Computed values

## trigonal Cs2IPrTe2 (space group P-3m1)
GGA-PBEsol results
Hubbard-I f-to-conduction-band excitation energy: 4.9 eV